Computed values

## rutile cell of 8 TiO₂ formula units in which germanium replaces 2 of the titanium atoms, one quasi-random cell, stress-free, space group Imm2, the ideal rutile cell's axes a ≤ b, single domain at 0 K and fixed strain
DFT (LDA) results
remark: the same calculation in r2SCAN+rVV10 missed its lab check; a very soft mode makes the permittivity uncertain along one axis; functionals disagree on whether it's polar; undoped rutile TiO2 comes out much too soft
mean static permittivity: 256
static permittivity along a: 350
static permittivity along b: 350
static permittivity along c: 68.1

## reaction TiCpCl2* → TiCpCl* + Cl* on Al-terminated Al3Ti(110)
rev-vdW-DF2 results
remark: this method missed its lab check
activation barrier from the adsorbed reactant: 0.30 eV

## gas-phase dissociative ionization e⁻ + Se(tBu)Cl → SeCl⁺ + tBu + 2 e⁻
PBE0-D3(BJ)//ωB97X-D3(BJ) results
remark: not checked against measurements
thermochemical threshold energy at 0 K: 11.70 eV

## gaseous nPrSH, name: 1-propanethiol
B2GP-PLYP-D3(BJ)//ωB97X-D3(BJ) results
remark: not checked against measurements; the ion is at best metastable
adiabatic electron affinity (the anion is in loosely held pieces): -0.66 eV
anion vertical detachment energy (the anion is in loosely held pieces): 2.35 eV

## amorphous InGaZnO4 of low density (5.24 g/cm³), Zn atom (bonded to 5 O at 2.00 to 2.27 Å) (the lower in coupling of 2 such), defect-free, quenched sample 6
r2SCAN with semicore states results
remark: such values missed their lab check; a learned potential made the glass
quadrupole coupling C_Q of ⁶⁷Zn: -11.0 MHz

## gas-phase dissociative ionization e⁻ + Ir(acac)(C2H4) → Ir(acac)⁺ + C2H4 + 2 e⁻, acac: acetylacetonato
ωB97M-V//ωB97X-D3(BJ) results
remark: not checked against measurements
thermochemical threshold energy at 0 K: 9.21 eV

## β-Ga2O3 (C2/m), interstitial O, in its lowest form at each charge
DFT-r2SCAN results
remark: the supercell may bias an open shell's anisotropy; not checked against measurements
lowest principal value of the elastic dipole (positive if it expands the crystal) (charge +1, Fermi level at the valence band top): 7.0 eV
middle principal value of the elastic dipole (positive if it expands the crystal) (charge +1, Fermi level at the valence band top): 9.7 eV
highest principal value of the elastic dipole (positive if it expands the crystal) (charge +1, Fermi level at the valence band top): 14.6 eV

## gaseous SnCl3(OH)
PBE0-D3(BJ) results
dipole moment: 1.30 D
HOMO energy: -9.65 eV
computed HOMO-LUMO gap: 6.81 eV
zero-point energy: 43.5 kJ/mol
standard entropy at 298 K: 394 J/(mol K)
harmonic wavenumber of the strongest infrared band: 402 cm-1

## the reaction SiCl3CH3* → SiCl2CH3* + Cl* on Si-terminated CoSi2(111)
RPBE//rev-vdW-DF2 results
remark: not checked against measurements
reaction energy (each species adsorbed separately): -0.09 eV

## a-SiO₂ with F at an areal density of 4.1 × 10¹⁴ cm⁻², etch step (*O)2SiF2 + CF3(g) → (*O)SiF2(CF3) + *O• (CF3• breaking the Si-O back bond, from the Si side), at a site with one Si that starts bonded to F at 1.56, F at 1.58, O at 1.60 and O at 1.61 Å, whose 1.61 Å bond breaks, 1.45 nm² cell
r2SCAN+rVV10 results
remark: one patch of a glass that a learned potential made; one site of one small amorphous model; the surface is metastable, as it has a lower form; so low a frequency is only rough
lower bound on the transition state's imaginary frequency: 122 cm-1

## CHNH₂(a) → NH₂(a) + CH(a) at the Si-terminated Mo₃Si(110) surface
harmonic transition-state theory on rev-vdW-DF2 results
remark: this method missed its lab check on barriers
log10 of the forward rate constant in s⁻¹ (200 °C): 4.0
log10 of the forward rate constant in s⁻¹ (300 °C): 5.8
log10 of the forward rate constant in s⁻¹ (400 °C): 7.0
log10 of the backward rate constant in s⁻¹ (300 °C, per site at unit coverages): 1.0

## near-interface Si dangling bond with two C and one N back-bonds at nitrided SiO₂ on 4H-SiC(112̄0), 0.6 Å into the 4H-SiC from interface 2, total charge 0, reaction: Si• + H2O → Si-OH + H
HISS + transition-state theory with a kT/h prefactor results
remark: one path at one site in one model; the bonds that change differ from those named; an end point may not be fully relaxed; the path dips below its start; the reactants have a lower arrangement; not checked against measurements
log10 of the zero-point-corrected forward rate per second (at 125 °C): 2.3
log10 of the zero-point-corrected forward rate per second (at 400 °C): 6.9

## an O vacancy near the interface of amorphous Al2O3 on amorphous SiO2, 2.1 Å into the amorphous Al2O3 from interface 1, at a site bonded to 3 Al
DFT-r2SCAN results
remark: one site in one model; shallow levels aren't counted; a lower structure may be missing
stable charge with the Fermi level at the VBM of amorphous Al2O3: 2 e
stable charge with the Fermi level at the CBM of amorphous Al2O3: 0.00 e

## an adlayer of Me-amd on Al-terminated θ-CuAl2(001), 1.83 nm² cell, Me-amd: N,N'-dimethylacetamidinate
RPBE//rev-vdW-DF2 results
remark: not checked against measurements
mean formation energy per adsorbate (0.5 per nm², against CH4(g), NH3(g) and H2(g)): 4.07 eV
mean formation energy per adsorbate (1.1 per nm², against CH4(g), NH3(g) and H2(g)): 4.19 eV
mean formation energy per adsorbate (1.6 per nm², against CH4(g), NH3(g) and H2(g)): 4.28 eV
mean formation energy per adsorbate (2.2 per nm², against CH4(g), NH3(g) and H2(g)): 4.32 eV
mean formation energy per adsorbate (2.7 per nm², against CH4(g), NH3(g) and H2(g)): 4.65 eV
mean formation energy per adsorbate (3.3 per nm², against CH4(g), NH3(g) and H2(g)): 4.95 eV

## isolated Al atom on substrate-free 1T-HfS₂ single layer with a cross-layer S vacancy pair on nearest-neighbour top and bottom sites
r2SCAN+rVV10 results
remark: not checked against measurements
barrier to pass through the sheet from where it lands: 0.88 eV

## OH/NH-covered β-Si₃N₄(0001), with 6.0 OH nm⁻² and 6.0 NH nm⁻², reaction RuCpEt(CO)2 → Ru(C5H5)Et(CO)* + CO (RuCpEt(CO)2 = dicarbonyl(cyclopentadienyl)(ethyl)ruthenium), 1.50 nm² cell, gas at 10 Pa
transition-state theory on rev-vdW-DF2//r2SCAN+rVV10 results
remark: this method missed its lab check on sticking probabilities; the slab has a lower form; with estimated vibrations
log10 of the net rate per site in s⁻¹, ignoring competing reactions (150 °C): -19.7
log10 of the net rate per site in s⁻¹, ignoring competing reactions (250 °C): -16.2
log10 of the net rate per site in s⁻¹, ignoring competing reactions (350 °C): -13.8
log10 of the net rate per site in s⁻¹, ignoring competing reactions (450 °C): -12.0